Mo4GeC2Sb (P-6m2, No. 187), on the lattice of Nb4GeC2Sb by HSE06 => density of electronic states g(E) within roughly 0.2 eV on either side of the Fermi level 0.475 states/eV per atom
Nb3C (Immm) by HISS => density of electronic states g(E) within roughly 0.2 eV on either side of the Fermi level 0.393 states/eV per atom, average Fermi velocity 5.120 10⁵ m/s